{"compound": "B4O5N3H7", "space_group": "P21", "method": "DD-RSH-CAM", "computed lowest direct band-to-band transition energy minus band gap in DD-RSH-CAM [eV]": 0.00}
{"compound": "BaSm2PtO5", "space_group": "P4/mbm", "method": "r2SCAN", "shear modulus G [GPa]": 62, "E [GPa]": 163}
{"compound": "Sc3BiSb2", "space_group": "P63/mmc", "method": "the bands' velocities (r2SCAN, with PBEsol's spin-orbit correction)", "intraband plasma energy at the r2SCAN level [eV]": 2.24}
{"compound": "Ti3Ru2OsP3", "space_group": "Cm", "system": "(011) surface plane", "method": "r2SCAN+rVV10", "specific surface energy [J/m²]": 1.9}
{"compound": "SrNiH3", "space_group": "P63/mmc", "method": "r2SCAN, from the optical spectrum", "plasma frequency of the Drude term [eV]": 3.03}
{"compound": "CrB-type tantalum monoboride", "method": "r2SCAN", "ρ [g/cm3]": 14.18, "energy relative to competing phases [meV/atom]": -69, "atomization energy per atom [eV/atom]": 7.96, "density of states at the Fermi level [per eV per atom]": 0.20, "expt.": "density = 14.29 g/cm³ (CrB type, X-ray)"}
{"compound": "Bi3SbS6", "space_group": "Pc", "method": "Meep, on r2SCAN+rVV10 with the gap of HSE06", "WGP ER (λ = 248 nm) [dB]": 32.0, "pass-axis transmittance of the wire grid at 248 nm [%]": 44}
{"compound": "Sc2Ti2ReIn", "space_group": "P4/mmm", "method": "PBEsol", "remark": "the magnetic order is undecided", "maximum atomic magnetic moment μ_max [μB]": 0.34, "magnetization [T]": 0.00, "absolute spin polarisation at the Fermi level [%]": 0.00, "min(E_non-FM) − EFM [meV per magnetic atom]": -3}